Calculated properties

Q: What does r2SCAN meta-GGA give for NbSe4Ta2 (space group #12)?
A: The elastic constant C11 is 164 GPa, the elastic constant C12 is 50.9 GPa, the elastic constant C13 is 53.5 GPa, the elastic constant C22 is 153 GPa, the elastic constant C23 is 66.0 GPa and the elastic constant C33 is 205 GPa.

Task: estimate the r2SCAN meta-GGA result for Au2GaSr2 (space group #15).
Answer: ε′(633 nm) -10 and imaginary dielectric function ε2(633 nm) 12

Q: What does r2SCAN+rVV10 give for NaPdNpSe3 (space group P21/m)?
A: The magnitude of ms(Np) with SOC is 2.95 Bohr magnetons.

Task: estimate the r2SCAN+rVV10 result for Cl6HgRb2U (space group #11).
Answer: ΔEf -2.01 eV per atom

Q: What does r2SCAN meta-GGA give for NiRhSc4 (space group #15)?
A: The atomic volume is 19.9 Å3/atom.

Q: What does r2SCAN meta-GGA give for Mn4CuZnN2 (space group Amm2)?
A: The PDOS(EF) of manganese 3d orbitals per eV per atom of Mn is 0.31, the PDOS(EF) of copper 3d orbitals per eV per atom of Cu is 0.091, the PDOS(EF) of zinc 3d orbitals per eV per atom of Zn is 0.008 and the PDOS(EF) of nitrogen 2p orbitals per eV per atom of N is 0.086.

Task: estimate the r2SCAN+rVV10 result for Ba12NP6 (space group #148).
Answer: plasma frequency 1.02 eV, root-mean-square Fermi velocity 1.94 ×10⁵ m/s, ρ0λ product 99.9 ×10⁻¹⁶ Ω m², plasma frequency along the direction where it is lowest 0.98 eV, ωp,max 1.09 eV and resistivity scaling figure of merit ρλ for the best axis 83.8 ×10⁻¹⁶ Ω m²

Q: What does r2SCAN meta-GGA give for MnNb6W (space group #139)?
A: The atomic volume is 17.1 Å3/atom.

Task: estimate the r2SCAN meta-GGA result for GaIr2Ni (space group #225).
Answer: imaginary dielectric function ε2 (interband only) at 3 eV 17 and imaginary dielectric function ε2 (interband only) at 5 eV 7.4

Q: What does r2SCAN+rVV10 give for CaI3Li (space group #11)?
A: The me* along b is 0.41 m_e, the electron mass 8° off the [10−1] direction is 1.0 m_e and the electron mass in a direction 26° away from the perpendicular to the b–c plane is 3.0 m_e.

Task: estimate the r2SCAN meta-GGA result for CePdGeH (space group P4/nmm).
Answer: density of states at the Fermi level 0.61 per eV per atom

Task: estimate the r2SCAN+rVV10 result for P3SbSr6 (space group #11).
Answer: bulk elastic modulus 38 GPa